Simulation summary

[harmonic transition-state theory on RPBE//rev-vdW-DF2] surface step PtO(acac)* → PtO* + acac* on the Pt(111) surface, acac: acetylacetonate: log10 of the forward rate constant in s⁻¹ (200 °C) = 3.9, log10 of the forward rate constant in s⁻¹ (300 °C) = 5.7, log10 of the forward rate constant in s⁻¹ (400 °C) = 7.0, log10 of the backward rate constant in s⁻¹ (300 °C, per site at unit coverages) = 7.6
[harmonic transition-state theory on optB88-vdW//rev-vdW-DF2] fragmentation of adsorbed CHCHCHCCH into CHCHCH and CHC adspecies on Al-terminated NiAl(100) (remark: the same calculation in rev-vdW-DF2 missed its lab check on barriers): log10 of the forward rate constant in s⁻¹ (200 °C) = -2.1, log10 of the forward rate constant in s⁻¹ (300 °C) = 0.5, log10 of the forward rate constant in s⁻¹ (400 °C) = 2.4, log10 of the backward rate constant in s⁻¹ (300 °C, per site at unit coverages) = -1.5
[harmonic transition-state theory on r2SCAN+rVV10//rev-vdW-DF2] reaction Zr(CH3)2Cp2* → Zr(CH3)Cp2* + CH3* on Al-terminated D023-ZrAl3(110) (remark: the same calculation in rev-vdW-DF2 missed its lab check on barriers; the barrier may be too low, as DFT didn't follow the whole path; the barrier may be far too high, as the path may not begin at the reactant's lowest pose): log10 of the forward rate constant in s⁻¹ (200 °C) = 7.4, log10 of the forward rate constant in s⁻¹ (300 °C) = 8.5, log10 of the forward rate constant in s⁻¹ (400 °C) = 9.2, log10 of the backward rate constant in s⁻¹ (300 °C, per site at unit coverages) = 1.9, log10 of the reaction probability per collision from the gas (300 °C) = -2.8
[harmonic transition-state theory on r2SCAN+rVV10//rev-vdW-DF2] AlH3Cl(ads) → AlH2Cl(ads) + H(ads) on the Mo(110) surface (remark: the same calculation in rev-vdW-DF2 missed its lab check on barriers; a bond is so stretched that an adsorbate may be little more than its pieces; the path may not begin at the reactant's pose; no saddle was found on the path): log10 of the forward rate constant in s⁻¹ (200 °C) = 11.8, log10 of the forward rate constant in s⁻¹ (300 °C) = 12.0, log10 of the forward rate constant in s⁻¹ (400 °C) = 12.1
[harmonic transition-state theory on rev-vdW-DF2] formation of HCOO* and H* from HCOOH* on the Ir(111) slab with EtCp preadsorbed at a surface density of 1.2 nm⁻², slab area 1.61 × 10⁻¹⁴ cm² per cell (remark: this method missed its lab check on clean surfaces' barriers): log10 of the forward rate constant in s⁻¹ (200 °C) = 12.4, log10 of the forward rate constant in s⁻¹ (300 °C) = 12.4, log10 of the forward rate constant in s⁻¹ (400 °C) = 12.5, log10 of the backward rate constant in s⁻¹ (300 °C, per site at unit coverages) = 7.0
[harmonic transition-state theory on optB88-vdW//rev-vdW-DF2] (CH3)2NNH2* → CH3N(CH2)NH2* + H* step on ruthenium(0001) carrying 1.9 preadsorbed 1,3-cyclohexadiene (chd) molecules per nm², 1.59 nm² cell, chd: 1,3-cyclohexadiene (remark: the same calculation in rev-vdW-DF2 missed its lab check on clean surfaces' barriers; may be too fast, as any rise to the separated fragments isn't counted): log10 of the forward rate constant in s⁻¹ (200 °C) = 7.1, log10 of the forward rate constant in s⁻¹ (300 °C) = 8.0, log10 of the forward rate constant in s⁻¹ (400 °C) = 8.7
[harmonic transition-state theory on RPBE//rev-vdW-DF2] CH3C(CH2)NCCH3* dissociation to CH3CNC(CH2)CH2* + H* on the CoSi2(110) surface exposing both Co and Si (remark: the surface itself rearranges): log10 of the forward rate constant in s⁻¹ (200 °C) = 5.9, log10 of the forward rate constant in s⁻¹ (300 °C) = 7.2, log10 of the forward rate constant in s⁻¹ (400 °C) = 8.1, log10 of the backward rate constant in s⁻¹ (300 °C, per site at unit coverages) = 9.5
[harmonic transition-state theory on RPBE//rev-vdW-DF2] reaction TiCp2* → Ti(cyclo[CCHCHCHCH])(Cp)* + H* on Si/Ti-terminated C54-TiSi2(131) (axes a < b < c) (remark: an adsorbate's ring lies on the surface, and has nearly left its metal): log10 of the forward rate constant in s⁻¹ (200 °C) = 4.1, log10 of the forward rate constant in s⁻¹ (300 °C) = 5.6, log10 of the forward rate constant in s⁻¹ (400 °C) = 6.7, log10 of the backward rate constant in s⁻¹ (300 °C, per site at unit coverages) = 4.9
[harmonic transition-state theory on rev-vdW-DF2] reaction CoO(EtCp)* → Co(EtCp)* + O* on Co(0001) (remark: this method missed its lab check on barriers): log10 of the forward rate constant in s⁻¹ (200 °C) = 8.1, log10 of the forward rate constant in s⁻¹ (300 °C) = 9.0, log10 of the forward rate constant in s⁻¹ (400 °C) = 9.6, log10 of the backward rate constant in s⁻¹ (300 °C, per site at unit coverages) = 9.0
[harmonic transition-state theory on optB88-vdW//rev-vdW-DF2] reaction Rh(hfac)(CO)2* + O* → Rh(CF3C(O)CC(CF3)O)(CO)2* + OH* on Rh(100), hfac: hexafluoroacetylacetonate (remark: the same calculation in rev-vdW-DF2 missed its lab check on barriers; the barrier may be too low, as DFT didn't follow the whole path): log10 of the forward rate constant in s⁻¹ (200 °C, per site at unit coverages) = 0.7, log10 of the forward rate constant in s⁻¹ (300 °C, per site at unit coverages) = 2.8, log10 of the forward rate constant in s⁻¹ (400 °C, per site at unit coverages) = 4.2, log10 of the backward rate constant in s⁻¹ (300 °C, per site at unit coverages) = 4.9
[harmonic transition-state theory on RPBE//rev-vdW-DF2] reaction Ni(tmeda)Cl* + AlH3Cl* → NiH(tmeda)Cl* + AlH2Cl* on Al-terminated Ni2Al3(10-11), tmeda: tetramethylethylenediamine (remark: the barrier may be far too high, as the path may not begin at the reactant's lowest pose; only an estimate, as no saddle converged): log10 of the forward rate constant in s⁻¹ (200 °C, per site at unit coverages) = 4.6, log10 of the forward rate constant in s⁻¹ (300 °C, per site at unit coverages) = 6.1, log10 of the forward rate constant in s⁻¹ (400 °C, per site at unit coverages) = 7.1, log10 of the backward rate constant in s⁻¹ (300 °C, per site at unit coverages) = 6.7
[harmonic transition-state theory on RPBE//rev-vdW-DF2] the reaction HfCp(NH)Cl3* → HfCp(NH)Cl2* + Cl* on Hf/N-terminated HfN(100) (remark: the saddle has no imaginary mode on a rigid slab): log10 of the forward rate constant in s⁻¹ (200 °C) = 6.2, log10 of the forward rate constant in s⁻¹ (300 °C) = 7.3, log10 of the forward rate constant in s⁻¹ (400 °C) = 8.1, log10 of the backward rate constant in s⁻¹ (300 °C, per site at unit coverages) = 8.7
[harmonic transition-state theory on r2SCAN+rVV10//rev-vdW-DF2] the reaction MoO2Br* → MoOBr* + O* on Si-terminated Mo5Si3(110) (remark: the same calculation in rev-vdW-DF2 missed its lab check on barriers; the barrier may be far too high, as the top wasn't joined to the reactant; no saddle, as the path falls straight to the products): log10 of the forward rate constant in s⁻¹ (200 °C) = 7.9, log10 of the forward rate constant in s⁻¹ (300 °C) = 8.8, log10 of the forward rate constant in s⁻¹ (400 °C) = 9.5, log10 of the backward rate constant in s⁻¹ (300 °C, per site at unit coverages) = 5.0
[harmonic transition-state theory on r2SCAN+rVV10//rev-vdW-DF2] reaction CuI* + H* → Cu* + HI* on Al/Cu-terminated θ-CuAl2(101) (remark: the same calculation in rev-vdW-DF2 missed its lab check on barriers; only an estimate, as no saddle converged): log10 of the forward rate constant in s⁻¹ (200 °C, per site at unit coverages) = -7.8, log10 of the forward rate constant in s⁻¹ (300 °C, per site at unit coverages) = -4.2, log10 of the forward rate constant in s⁻¹ (400 °C, per site at unit coverages) = -1.7, log10 of the backward rate constant in s⁻¹ (300 °C, per site at unit coverages) = 11.8
[harmonic transition-state theory on r2SCAN+rVV10//rev-vdW-DF2] fragmentation of surface-bound SiF3N(CH3)2 into N(CH3)2 and SiF3 adsorbates on NiSi(010) (Ni and Si in the terminating layer, unit cell edges b < a < c) (remark: the same calculation in rev-vdW-DF2 missed its lab check on barriers): log10 of the forward rate constant in s⁻¹ (200 °C) = 9.9, log10 of the forward rate constant in s⁻¹ (300 °C) = 10.3, log10 of the forward rate constant in s⁻¹ (400 °C) = 10.5, log10 of the backward rate constant in s⁻¹ (300 °C, per site at unit coverages) = 3.2, log10 of the reaction probability per collision from the gas (300 °C) = -1.0
[harmonic transition-state theory on r2SCAN+rVV10//rev-vdW-DF2] elementary step SiH3CH3* ⟶ CH3* + SiH3* on Mo3Si(110) (Si termination) precovered with 3.0 CO/nm², slab area 1.35 × 10⁻¹⁴ cm² per cell (remark: the same calculation in rev-vdW-DF2 missed its lab check on clean surfaces' barriers): log10 of the forward rate constant in s⁻¹ (200 °C) = 3.5, log10 of the forward rate constant in s⁻¹ (300 °C) = 5.0, log10 of the forward rate constant in s⁻¹ (400 °C) = 6.1, log10 of the backward rate constant in s⁻¹ (300 °C, per site at unit coverages) = 5.1, log10 of the reaction probability per collision from the gas (300 °C, if the layer doesn't block it) = 0.0
[harmonic transition-state theory on optB88-vdW//rev-vdW-DF2] reaction RuF5* → RuF4* + F* on Al-terminated RuAl(100) precovered with 4.7 C2H5 per nm², slab area 1.07 × 10⁻¹⁴ cm² per cell (remark: the same calculation in rev-vdW-DF2 missed its lab check on clean surfaces' barriers; the layer rearranges into a higher form than its reference, and a lower one may exist; it may split as it lands; may be too fast, as any rise to the separated fragments isn't counted): log10 of the forward rate constant in s⁻¹ (200 °C) = 4.9, log10 of the forward rate constant in s⁻¹ (300 °C) = 6.4, log10 of the forward rate constant in s⁻¹ (400 °C) = 7.4
[harmonic transition-state theory on r2SCAN+rVV10//rev-vdW-DF2] F transfer from adsorbed SiFCH3 to the Mo/Si-terminated tetragonal MoSi2(110) surface to give SiCH3* and F* (remark: the same calculation in rev-vdW-DF2 missed its lab check on barriers): log10 of the forward rate constant in s⁻¹ (200 °C) = 7.4, log10 of the forward rate constant in s⁻¹ (300 °C) = 8.3, log10 of the forward rate constant in s⁻¹ (400 °C) = 8.8, log10 of the backward rate constant in s⁻¹ (300 °C, per site at unit coverages) = 8.2
[harmonic transition-state theory on RPBE//rev-vdW-DF2] the reaction CH2C(CH2)NCHC* → CH2C(CH2)N* + CHC* on Si-terminated NiSi2(111) precovered with 15.6 Si per nm², 1.15 nm² cell (remark: the surface itself rearranges; the barrier may be too high, as the path starts above the reactants' lowest state): log10 of the forward rate constant in s⁻¹ (200 °C) = 0.1, log10 of the forward rate constant in s⁻¹ (300 °C) = 2.5, log10 of the forward rate constant in s⁻¹ (400 °C) = 4.2